* monoclinic HfO2 in P21/c, interstitial W, charge +2: r²SCAN (remark: such values missed their lab check, which had only other elements; the frozen core may make Hf's shifts 10 to 20% too large) defect-induced change in the 4f binding energy of one hafnium atom 2.5 Å from the center of the defect (initial-state model, relative to the perfect crystal) -0.28 eV, initial-state Hf 4f core-level binding-energy shift relative to the perfect crystal (single atom 2.8 Å from the defect center, lower value of the 2 inequivalent sites at that distance) -0.01 eV, initial-state ΔE_B(Hf 4f) w.r.t. perfect crystal (one atom at r = 2.8 Å from defect center, higher-valued of 2 site types at this r) 0.32 eV, initial-state Hf 4f core-level binding-energy shift relative to the perfect crystal (single atom 2.9 Å from the defect center, lower value of the 2 inequivalent sites at that distance) 0.21 eV, initial-state ΔE_B(Hf 4f) w.r.t. perfect crystal (one atom at r = 2.9 Å from defect center, higher-valued of 2 site types at this r) 0.29 eV, defect-induced change in the 4f binding energy of one hafnium atom 3.3 Å from the center of the defect (initial-state model, relative to the perfect crystal) 0.39 eV